Calculated properties

At the HSE03 level, Au3Ag (space group Cmmm) shows a density of electronic states g(E) within roughly 0.2 eV on either side of the Fermi level of 0.267 states/eV per atom and an average Fermi velocity of 13.05 10⁵ m/s.
According to DFT-PBEsol, Rh2PdZn3 (space group P4/mmm) has a density of electronic states g(E) within roughly 0.2 eV on either side of the Fermi level of 0.419 states/eV per atom, a VRH shear modulus G of 77.61 GPa, an isotropic Young's modulus in the Voigt–Reuss–Hill (VRH) scheme of 204.8 GPa, an elastic tensor component C11 of 250.2 GPa, an elastic tensor component C12 of 160.0 GPa and an elastic tensor component C13 of 156.1 GPa.